[TASK on r2SCAN geometries] ZnO (P63mc) with Be on 1.39% of the Zn sites (5.9×10²⁰ cm⁻³), periodic array of neutral dopants, at the undoped r2SCAN lattice, no spin-orbit coupling (remark: not checked against measurements): shift of the valence band edge on doping (aligned at the host's cores) = -0.026 eV, spectral weight kept by the valence band edge = 97 %, share of the valence band edge on Be = 0.0 %, shift of the conduction band edge on doping (aligned at the host's cores) = 0.009 eV, spectral weight kept by the conduction band edge = 100 %, share of the conduction band edge on Be = 0.3 %
[RPBE//rev-vdW-DF2] reaction Ni(iPr-dad)2* → Ni(CH3CH(CH3)NCHCHNC(CH3)CH3)(iPr-dad)* + H* on Ni/Si-terminated NiSi(111) precovered with 2.6 Si per nm², 1.54 nm² cell, iPr-dad: 1,4-diisopropyl-1,4-diazabutadiene (remark: DFT didn't follow the whole path; the reactant is unbound in this method, so this means little): activation barrier from the adsorbed reactant = 0.75 eV
[rev-vdW-DF2//r2SCAN+rVV10] α-cristobalite SiO2(101) bearing 2.4 OSiMe3 groups and 2.4 OH groups per nm², reaction O-H* + WF6 → O-WF5* + HF (first ligand exchange), 1.63 nm² supercell (remark: r2SCAN+rVV10 missed its lab check on barriers): activation barrier (from the adsorbed state) = 1.02 eV, transition-state energy (relative to the separated reactants) = 0.80 eV, reverse barrier (from the adsorbed products) = 1.04 eV, overall barrier (largest rise from any state to a later one, desorption included) = 1.02 eV
[optB88-vdW//rev-vdW-DF2] HCOOH* → COOH* + H* on Ru(0001) precovered with 5.9 CH3/nm², surface cell area 1.02 nm² (remark: the same calculation in rev-vdW-DF2 missed its lab check on clean surfaces' barriers): activation barrier from the adsorbed reactant = 0.48 eV, reverse activation barrier from the separately adsorbed products = 1.28 eV, energy of the transition state less that on the clean surface, both relative to the gas = 0.13 eV
[HSE06 ΔSCF on r2SCAN+rVV10 geometries] clean m-HfO2(-111), Cl atom (in ClOS; bonded to S, and to Hf of the surface) of reacted SOCl2 (split into ClOS (on Hf and O) and Cl (on Hf)), adsorbed at an areal density of 0.76/nm² (remark: not checked against measurements; other products may be lower): core-level Cl 2p3/2 binding-energy shift (relative to Cl bonded to S in gaseous SOCl2) = -2.25 eV
[r2SCAN-D4/SMD//B3LYP-D4] cleavage of the Y–O bond of Y(OH)2(H2O)–OSi(OH)3, a molecular model of yttrium silicate, by HF together with H3O⁺ in water, extra explicit H2O: 3, etchant: 1 mol/L, preassociated, pathway: metal binds incoming ligand first (remark: this method missed its lab check; the metal has fewer neighbors than in many solids, so may react far more easily than its film; the metal may hold too few waters; ωB97M-V's barriers on metals are below measured ones; forms with a further bridge, which can be much lower, were left out): log10 of the Eyring rate per bond in s⁻¹ (25 °C, 1 mol/L of preassociated etchant) = 5.4
[rev-vdW-DF2] Si(100)-(2×1) surface made up of H–Si–Si–OH dimers with all OH groups on one side of the row, band of the bend of OH bonded to Si (mixed with the Si-O stretch of OH bonded to Si; motion of the slab's own bonds; one mode per cell) at the reacting site after the step O-H* + O-MoO2Cl* → (O)2MoO2* + HCl (earlier: MoO2Cl2 binds at O-H and loses Cl as HCl), cell area 1.2 nm² (remark: not checked against measurements; the product may have lower forms): infrared intensity (per cell, field normal to the surface) = 11 km/mol
[PBEsol (partly with r2SCAN force constants) + T-matrix and Boltzmann transport] cubic BN, Al_i, charge +1, defect conc. 1E20 cm-3, w/o free-carrier scattering (remark: the same calculation in r2SCAN missed its lab check on dopants that give free carriers; the defect's scattering is probably a little low; from a small supercell, whose images affect the defect strongly): mean phonon-defect scattering rate (3 THz) = 6.4 ns⁻¹, mean phonon-defect scattering rate (4 THz) = 44 ns⁻¹, mean phonon-defect scattering rate (6 THz) = 390 ns⁻¹, mean phonon-defect scattering rate (8 THz) = 260 ns⁻¹, mean phonon-defect scattering rate (12 THz) = 310 ns⁻¹, mean phonon-defect scattering rate (16 THz) = 230 ns⁻¹